{"compound": "orthorhombic KAgAlF₅", "space_group": "Pmmm", "method": "PBE", "remark": "doubtful: it includes the strain energy of another functional's geometry", "alloy formation enthalpy from the P4/mmm parent compounds K₂AlF₅ and Ag₂AlF₅ [meV per atom]": -1.023}